DFT results

Q: What does r2SCAN give for Fe3 Nb2 Zr2 (P6/mmm, no. 191)?
A: The largest atomic moment is 2.43 μB, the magnetisation is 0.52 T, the size of the spin polarisation at Fermi level is 11 % and the lead of parallel spins over the best other order is 8 meV per magnetic atom.

Task: estimate the PBE result for Ce2RuZn4 (P4/nmm).
Answer: largest atomic moment 0.91 μB, magnetisation 0.00 T, size of the spin polarisation at Fermi level 0.0 % and lead of parallel spins over the best other order -5 meV per magnetic atom

Task: estimate the r2SCAN result for Co2 Li3 Si2 (R-3m, no. 166) (remark: the magnetic order is undecided).
Answer: largest atomic moment 0.20 μB, magnetisation 0.04 T, size of the spin polarisation at Fermi level 35 % and lead of parallel spins over the best other order 3.2 meV per magnetic atom

Task: estimate the PBE result for Li2USe2 (I4/mmm).
Answer: largest atomic moment 2.89 μB, magnetisation 0.46 T, size of the spin polarisation at Fermi level 75 % and lead of parallel spins over the best other order 3 meV per magnetic atom

Q: What does r²SCAN+U give for Ag1 F6 Mo1 Tl2 (Fm-3m, no. 225) (remark: the magnetic order is undecided)?
A: The largest atomic moment is 1.74 μB, the magnetisation is 0.20 T and the lead of parallel spins over the best other order is 0.0 meV per magnetic atom.

Q: What does PBEsol give for Pt1 Ta2 V1 (Ama2, no. 40) (remark: the magnetic order is undecided)?
A: The largest atomic moment is 0.21 μB, the magnetisation is 0.05 T, the size of the spin polarisation at Fermi level is 12 % and the lead of parallel spins over the best other order is 1 meV per magnetic atom.

Q: What does r²SCAN+U give for NaV2F5 (Imm2) (remark: the magnetic order is undecided)?
A: The largest atomic moment is 2.27 μB, the magnetisation is 0.70 T and the lead of parallel spins over the best other order is 0.0 meV per magnetic atom.

Q: What does r2SCAN give for B2 Co1 V1 (Amm2, no. 38) (remark: the magnetic order is undecided)?
A: The largest atomic moment is 1.06 μB, the magnetisation is 0.52 T, the size of the spin polarisation at Fermi level is 11 % and the lead of parallel spins over the best other order is 1.7 meV per magnetic atom.

Task: estimate the r2SCAN result for As1 Sc6 Sn2 (P-62m, no. 189).
Answer: largest atomic moment 0.42 μB, magnetisation 0.26 T, size of the spin polarisation at Fermi level 41 % and lead of parallel spins over the best other order 5 meV per magnetic atom

Task: estimate the r²SCAN+U+rVV10 result for Cl4 Mn1 Zn1 (P2/m, no. 10).
Answer: largest atomic moment 4.48 μB, magnetisation 0.00 T and lead of parallel spins over the best other order -1 meV per magnetic atom

Q: What does r2SCAN give for Co1 La2 O6 Pb1 (P21/c, no. 14)?
A: The largest atomic moment is 2.52 μB, the magnetisation is 0.00 T and the lead of parallel spins over the best other order is -38 meV per magnetic atom.

Q: What does r2SCAN give for Ni1 S8 Zr4 (F-43m, no. 216) (remark: the magnetic order is undecided)?
A: The largest atomic moment is 0.31 μB, the magnetisation is 0.01 T, the size of the spin polarisation at Fermi level is 62 % and the lead of parallel spins over the best other order is 3.8 meV per magnetic atom.